Simulation summary

3-fold coordinated VO with a neighboring Mg atom in HfO2 for Δμ(O) = −2 eV / hybrid DFT (HSE06) / thermal depth of the first trapped electron 1.30 eV / optical ionization energy of the first trapped electron 2.50 eV / effective correlation energy U_eff 0.684 eV / binding energy E_bind 1.83 eV